[PET-OMAD-S (machine-learned potential)] Ir3Zn [P-6m2], neutral Zn vacancy, 36-atom cell, Ir-rich: defect formation energy = 1.42 eV
[HSE12s] Sc2CuGa2 [P4/mbm], (100) surface, 9.7 Å film (remark: doubtful: it includes the strain energy of another functional's geometry): surface energy = 1.63 J/m2
[LAK] CuHg2GaTe2S2 [C2] (remark: doubtful: it includes the strain energy of another functional's geometry): energy of formation = -0.28 eV/atom
[LDA] AuPS2 [Pm], sheet, 1 layer (remark: doubtful): electron affinity = 4.09 eV
[MS0] CaZnSi [P63/mmc], Sn substituting for Si, 25% Sn: density of states within about 0.4 eV of the Fermi level = 0.266 states/eV per atom
[rev-vdW-DF2] Hf4Al3 [Cmmm], neutral interstitial C (C_i), 28-atom host supercell, Al-rich regime (remark: doubtful: it includes the strain energy of another functional's geometry): defect formation energy = 1.11 eV
[optB86b-vdW+U+SOC] scheelite-type thulium vanadate: largest spin moment on one atom = 1.701 μB, largest orbital moment on one atom, in size = 2.231 μB
[PET-MAD-S 1.6 (machine-learned potential)] Ga3Al2BAs6 [C2]: energy of formation = -0.37 eV/atom
[GGA-PBEsol] LaCoBN [P4/nmm]: elastic constant C33 = 291.0 GPa, elastic constant C44 = 70.18 GPa, Poisson's ratio (Hill average) = 0.307, longitudinal speed of sound in a polycrystal = 6.184 km/s, transverse speed of sound in a polycrystal = 3.263 km/s, elastic Debye temperature = 468.5 K
[r²SCAN+D4] Bi5SbSe3Te6 [Cm]: hole mass (harmonic mean over directions) = 0.252 m_e
[AM05] PbVAsO6 [P312], neutral O-site vacancy (v_O), supercell of 27 atoms: net spin moment of the cell = 2 μB, largest spin moment on one atom = 0.744 μB
[HSE] Ga4Al4As7Sb [Cm], Ge at the Al position (Ge_Al) (site 4 of 4), substitution level 1/8: calculated gap between filled and empty levels = 0.000 eV
[GGA-PBEsol] MgRu2Ge2 [P4/mbm], neutral Mg-on-Ge antisite defect (Mg_Ge), 30-atom cell, μ_i = μ_i(pure element): defect formation energy = 0.22 eV
[PET-OMat-S (machine-learned potential)] CeRuSn [C2/m], (010) surface, 9.5 Å film: surface energy = 0.96 J/m2
[GGA-PBEsol] A15 niobium-tin, Na at the Nb position (Na_Nb), substitution level 1/24: density of states within about 0.4 eV of the Fermi level = 0.996 states/eV per atom
[vdW-DF3-opt2] NaIrS2 [P-3m1], (10-10) surface plane, film thickness 15.7 Å: surface energy = 1.01 J/m2